Calculated properties

[HSE06 on r2SCAN geometries] low-density a-InGaZnO4 (ρ = 5.53 g/cm³), O atom (neighbours Ga at 1.83 Å (which has 3 O), In at 2.18 Å (5 O), In at 2.19 Å (5 O); 2.8 Å from the defect) at an O vacancy holding one H (charge 0; as H on metal; the missing O was bonded to 1 In and 2 Ga; nearest metals Ga at 1.6 Å, In at 2.1 Å, Ga at 2.4 Å, In at 3.5 Å and Zn at 3.5 Å) (remark: not checked against measurements; a learned potential made the glass; this form is never the stable one in HSE06): ¹⁷O isotropic hyperfine coupling constant = -79.0 MHz, smallest-magnitude principal value of the ¹⁷O hyperfine tensor = -50.0 MHz, ¹⁷O HFC tensor principal value of intermediate magnitude = -51.0 MHz, principal value of A(¹⁷O) with the largest magnitude = -135 MHz